DFT results

Formula & Space group & System & Theory & Remark & Result \\
\hline
Ti4AuGaC2 & P-6m2 & - & SevenNet-0 (machine-learned potential) & without LO-TO splitting & highest-frequency Γ mode without LO–TO splitting 530 cm^-1 \\
Li4NI & R-3m & - & PET-MAD-S 1.6 (machine-learned potential) & - & volume per atom 15.7 Å3/atom \\
RbKAuSb & P21/m, No. 11 & on the lattice of RbKAuAs & r2SCAN+D4 & doubtful & average high-frequency dielectric constant 7.110; directionally averaged long-wavelength refractive index 2.666 \\
CaCd2C3N6 & C2/m & - & rSCAN & - & electron band mass 0.69 m0 \\